Calculated properties

We ran rSCAN on Pb4Se5S3 [Cm] (remark: doubtful: it includes the strain energy of another functional's geometry) and found that its energy relative to the composition-weighted average of PbS₂ and PbSe₂ in their Fd3̄m forms is 1.449 meV per atom.